Computed values

compound, space group, system, method, distance between the film's outermost nuclei [Å], shortest distance between two atoms [Å]
PrAlH6(11-20), R-3m, thickness t = 6.3 Å, DFT-PBEsol, 5.498, 1.702
Cs2CdAsH, P21/m, "(010) surface, 6.7 Å film", DFT-HSE06, 6.219, 1.901